interstitial H in amorphous Sn-Zn oxide (Sn:Zn = 1:1)
functional: HSE06 (relaxed in HSE06)
remark: a learned potential made the glass; not checked against measurements; only 5 of 18 sites gave a value; in r2SCAN it would probably ionise first at most sites; a larger cell would probably lower r2SCAN's barrier at some sites
site-to-site standard deviation of the minimum single-hop barrier from metal-bound H to a hydroxyl, q = -1: 0.25 eV

H interstitial in amorphous In-La-O (In:La = 5:1)
functional: DD-PBE0
remark: a learned potential made the glass; not checked against measurements; a larger cell would probably lower r2SCAN's barrier at some sites
site-to-site standard deviation of the minimum single-hop barrier from metal-bound H to a hydroxyl, q = -1: 0.40 eV

interstitial O in non-crystalline Ga<sub>2</sub>O<sub>3</sub>
functional: HISS
remark: a learned potential made the glass; not checked against measurements; it may sooner change its charge at most sites; a lower hop is often missed
standard deviation over sites of the lowest single-hop barrier (charge 0, the O-O bond passes to another pair of O): 0.29 eV

interstitial H in amorphous In-Ga-Zn oxide (In:Ga:Zn = 5:1:3)
functional: HSE06
remark: a learned potential made the glass; not checked against measurements
site-to-site spread (SD) of the lowest single-hop O–O proton transfer barrier, q = +1: 0.23 eV

F_O in amorphous In-Ga oxide (In:Ga = 1:2)
functional: HSE06 (relaxed in HSE06)
remark: a learned potential made the glass; not checked against measurements; a lower hop is often missed; one hop doesn't show how mobile it is; the sites that gave a value needn't be typical
σ<sub>site</sub> of the lowest single-jump barrier for F migration, charge +1: 0.73 eV

O interstitial in amorphous In-Ga-Zn-O (In:Ga:Zn = 5:1:6)
functional: HISS
remark: a learned potential made the glass; not checked against measurements; it may sooner change its charge at some sites; a lower hop is often missed
standard deviation over sites of the lowest single-hop barrier (charge -2, the spare oxide ion moves on): 0.42 eV

interstitial H in amorphous In2O3 (in cells of 150 atoms)
functional: HSE06
remark: a learned potential made the glass; not checked against measurements
site-to-site spread (SD) of the lowest single-hop O–O proton transfer barrier, q = +1: 0.25 eV

V_O in amorphous Ga-Zn-O (Ga:Zn = 5:1 at. ratio)
functional: HSE06
remark: a learned potential made the glass; not checked against measurements
SD over sites of the lowest one-hop vacancy diffusion barrier, charge state +2: 0.37 eV

an O vacancy holding one H in amorphous In-Al-Zn oxide (In:Al:Zn = 3:1:2)
functional: HISS
remark: a learned potential made the glass; not checked against measurements; in r2SCAN it would probably ionise first at some sites
standard deviation among sites of the lowest barrier to a single H jump between cations, q = +1: 0.60 eV
site-to-site standard deviation of the minimum single-hop barrier from metal-bound H to a hydroxyl, q = +1: 0.45 eV

O interstitial in amorphous In-Ga-Zn-O (In:Ga:Zn = 4:2:3)
functional: r2SCAN
remark: a learned potential made the glass; not checked against measurements; it may sooner change its charge at most sites; a lower hop is often missed
standard deviation over sites of the lowest single-hop barrier (charge 0, the O-O bond passes to another pair of O): 0.21 eV

H interstitial in amorphous In-Hf-O (In:Hf = 5:1)
functional: r2SCAN
remark: a learned potential made the glass; not checked against measurements; in r2SCAN it would probably ionise first at some sites
standard deviation among sites of the lowest barrier to a single H jump between cations, q = -1: 0.35 eV

an O vacancy holding one H in amorphous In-W oxide (In:W = 14:1)
functional: HISS
remark: a learned potential made the glass; not checked against measurements; only 4 of 12 sites gave a value; in r2SCAN it would probably ionise first at some sites
standard deviation over sites of the lowest single-hop barrier (charge +1, the O about the H rearrange): 0.20 eV

H_O in a-InGaSnZnO (In:Ga:Sn:Zn = 2:1:1:2)
functional: HSE06
remark: a learned potential made the glass; not checked against measurements; in r2SCAN it would probably ionise first at some sites
site-to-site standard deviation of the minimum single-hop barrier from metal-bound H to a hydroxyl, q = +1: 0.31 eV

Cl_i in low-density a-InGaZnO<sub>4</sub> (ρ = 5.53 g/cm³)
functional: r2SCAN
remark: a learned potential made the glass; not checked against measurements; a lower hop is often missed; one hop doesn't show how mobile it is
σ<sub>site</sub> of the lowest single-jump barrier for Cl migration, charge -1: 0.40 eV

O interstitial in amorphous In-Ga-O (In:Ga = 3:1)
functional: HSE06
remark: a learned potential made the glass; not checked against measurements; it may sooner change its charge at some sites; a lower hop is often missed
standard deviation over sites of the lowest single-hop barrier (charge -2, the spare oxide ion moves on): 0.33 eV